crystal  symmetry  system  functional  remark  energy relative to the ordered P-43m structure [meV atom⁻¹]
Hg3ZnS4  P-43m  P-42m order  BEEF-vdW  doubtful: it includes the strain energy of another functional's geometry  -0.050